First-principles data

zinc-blende GaAs (F-43m), N on As's site next to a vacancy of Ga, charge -1, spin 1, about Cs symmetry, nucleus: As with 4 Ga at 2.45 to 2.49 Å, 4.09 Å from the atom with the most spin, mean of 2 alike by r2SCAN on HSE06 geometries (remark: the isotropic part lacks core polarization; in a test radical the isotropic part was over 25% off the all-electron value) → isotropic part of the ⁷⁵As hyperfine interaction 16.6 MHz, ⁷⁵As anisotropic HFCC (A∥ − A_iso)/2 8.11 MHz